With r²SCAN, we obtain for cubic vanadium bismuth phosphide (V6BiP) (space group F4_132) a shear modulus of 97 GPa and a Young's modulus of 248 GPa.
Calculations on HgBeO2 (space group P41212) with r²SCAN+rVV10 yield a net moment of 0.00 μB per atom.